First-principles data

Task: estimate the PET-OMAD-S (machine-learned potential) result for a Si substitutional on Sn (Si(Sn)) in ordered BeSnP1.5As0.5 (C2) (substituted fraction x = 1/12).
Answer: substitutional energy -0.32 eV

Task: estimate the HISS result for ordered Cd0.4Hg0.4Zn0.2Se(1 0 0) (I-4m2) (4.2 Å slab).
Answer: ionisation energy 6.19 eV

Task: estimate the DFT-r2SCAN result for AlCuFeTi (F-43m).
Answer: cell parameter a 5.880 angstrom

Q: What does DFT-r2SCAN give for Mo2NbW (Fm-3m)?
A: The DOS within ~0.4 eV of EF is 0.462 states/eV per atom.

Q: What does rVV10 give for a sheet of Ta2Te3 (P21/m) (1 layer)?
A: The cleavage energy Ecl is 0.45 J/m^2.

Q: What does DFT-PBEsol give for Fe2Na2OSe2(1 0 0) (I4/mmm) (10.0 Å slab)?
A: The DOS within ~0.2 eV of EF is 0.586 states/eV per atom, the near-EF spin polarization is -46.22 % and the maximum atom-resolved spin moment is 3.310 μ_B.

Q: What does DFT-PBEsol give for N substituting for C in GdCoC (P42/mmc) (1 in 8)?
A: The DOS within ~0.4 eV of EF is 0.718 states/eV per atom, the near-EF spin polarization is 9.42 %, the total spin moment per cell is 55.61 μ_B and the maximum atom-resolved spin moment is 6.900 μ_B.

Task: estimate the PET-MAD-S 1.6 (machine-learned potential) result for Ir3MgY3Zn2 (Amm2).
Answer: Hill-averaged shear modulus GH 39.07 GPa, Hill-averaged Young's modulus 104.2 GPa, Poisson's ratio (Voigt–Reuss–Hill average) 0.334, longitudinal sound speed in the polycrystalline material 4.059 km/s, transverse acoustic velocity vT in polycrystalline form 2.027 km/s and θD^el 252.1 K

Q: What does DFT-r2SCAN give for a neutral Hf vacancy in HfGa2 (Cmmm) (36-atom cell)?
A: The DOS within ~0.4 eV of EF is 0.338 states/eV per atom.

Q: What does DFT-HSE06 give for a (10-11) film of Cr8Ru5 (about 8 Å thick, with Ta for the outermost Cr)?
A: The theoretical VBM–CBM gap is 0.00 eV.

Q: What does r2SCAN+rVV10 give for AgBaS2ScSe (Cmcm)?
A: The me* is 0.94 mₑ.

Task: estimate the r2SCAN+D3(BJ) result for a Se substitutional on Ta (Se(Ta)) (site 2 of 2) in 6R-S2Ta (R3m) (substituted fraction x = 1/8).
Answer: DOS within ~0.4 eV of EF 0.380 states/eV per atom

Q: What does HISS give for a P substitutional on Se (P(Se)) (site 2 of 6) in a sheet of Bi2SbScSe6 (substituted fraction x = 1/24)?
A: The theoretical maximum bandgap in the neighbourhood of the Fermi energy is 1.156 eV and the maximum atom-resolved spin moment is 0.223 μ_B.

Q: What does PBEsol+U give for Ca4FeO5(1 1 0) (I4/m) (10.4 Å slab)?
A: The net magnetization is 0.40 μ_B/atom.

Task: estimate the HSE03 result for ZrCuSn (P31m).
Answer: DOS within ~0.4 eV of EF 0.371 states/eV per atom

Task: estimate the DFT-r2SCAN result for a neutral missing Nb atom (V(Nb)) in Ca4HfN8Nb3 (R-3m) (supercell size: 32 atoms, reference: pure elements).
Answer: E_f 5.85 eV

Task: estimate the DFT-PBEsol result for a neutral missing Ni atom (Va(Ni)) in NiV (P4/nmm) (Ni-rich limit, 32-atom supercell).
Answer: E_f 1.92 eV

Task: estimate the r2SCAN+SOC result for MoN3Y(1 0 0) (Ama2) (7.4 Å slab) (remark: doubtful: it includes the strain energy of another functional's geometry).
Answer: specific surface energy 1.30 J/m^2

Task: estimate the DFT-PBEsol result for an O substitutional on N (O(N)) in NTiZr (Pmn21) (substituted fraction x = 1/8).
Answer: DOS within ~0.4 eV of EF 0.539 states/eV per atom

Q: What does DFT-HSE06 give for As2BK3 (C2/c)?
A: The cell parameter a is 9.723 angstrom, the cell length b is 9.127 angstrom, the unit-cell parameter c is 9.136 angstrom, the crystal density is 2.437 g/cm^3, the average nearest-neighbour interatomic distance is 2.523 angstrom and the conventional-cell β is 110.9 degrees.
In experiments on it, the density is 2.468 g/cm³ (monoclinic, calculated from X-ray cell).

Task: estimate the r2SCAN+rVV10 result for GeLaNPd (P4/nmm).
Answer: DOS within ~0.4 eV of EF 0.359 states/eV per atom

Q: What does DFT (LDA) give for CoCuPt(1 0 0) (I4mm) (5.3 Å slab) (remark: doubtful: it includes the strain energy of another functional's geometry)?
A: The specific surface energy is 2.35 J/m^2.

Q: What does LDA+SOC give for OV(0 0 1) (P4/nmm) (17.9 Å slab)?
A: The work function Φ is 3.20 eV.

Task: estimate the DFT-PBEsol result for Zr substituting for Hf (next to 2 C and 4 N) in Hf3CN2 (P4/mmm) (1 in 24).
Answer: DOS within ~0.4 eV of EF 0.250 states/eV per atom

Q: What does TM give for a neutral Nb vacancy (next to 4 Nb and 4 V) in Nb3V (Fm-3m) (32-atom cell, V-rich) (remark: doubtful: it includes the strain energy of another functional's geometry)?
A: The E_f is 3.06 eV.

Task: estimate the r2SCAN+D3(BJ) result for Hf2O6Ti(0 0 1) (P42/mnm) (4.7 Å slab).
Answer: electron affinity 1.79 eV

Task: estimate the BEEF-vdW result for the (110) surface of MgZrNi2 (Fm-3m) (6.6 Å film).
Answer: specific surface energy 1.53 J/m^2

Q: What does DFT-r2SCAN give for CrN5Ti2Zr2(1 1 0) (I4mm) (6.6 Å slab) (remark: not the ground state)?
A: The specific surface energy is 1.28 J/m^2.

Task: estimate the DFT (LDA) result for Bi2Ga(1 1 0) (I4/mmm) (13.2 Å slab) (remark: doubtful: it includes the strain energy of another functional's geometry).
Answer: specific surface energy 0.41 J/m^2

Q: What does PET-MAD-S 1.6 (machine-learned potential) give for a neutral Mg-on-In antisite in Mg4Pd3In (P4/mmm) (32-atom cell, from the pure elements)?
A: The E_f is 0.33 eV.

Q: What does DFT-PBEsol give for neutral antisite Te on the Ge sublattice (Te(Ge)) (6-fold site) in ordered GeS0.5Te0.5 (R3m) (28-atom supercell)?
A: The mean outward relaxation of the nearest neighbours around the defect is 0.182 angstrom and the maximum displacement of a host atom from its unrelaxed position is 0.368 angstrom.

Task: estimate the DFT (LDA) result for an Y substitutional on La (Y(La)) in AgLaMg2 (F-43m) (substituted fraction x = 1/8).
Answer: DOS within ~0.4 eV of EF 0.627 states/eV per atom